{"formula": "Pt3Au6Zn2Hg", "sg": "Cmm2, orthorhombic", "xc": "DFT-LDA", "remark": "doubtful: it includes the strain energy of another functional's geometry", "energy of mixing from PtAu2Zn and PtAu2Hg in the P4mm structure [meV/atom]": 19.89}